First-principles data

Formula; Symmetry; Theory; Temperature coefficient of the phonon-limited resistivity at 300 K (r2SCAN, with any spin-orbit correction) [% per K]
scandium bismuth selenide (Sc5Bi4Se); I4/mmm; Ziman's formula (on r2SCAN's electron-phonon coupling, with PBEsol's spin-orbit correction); 0.346
intermetallic Nb2Sn; I4/mmm; Ziman's formula (on r2SCAN's electron-phonon coupling, with PBEsol's spin-orbit correction); 0.369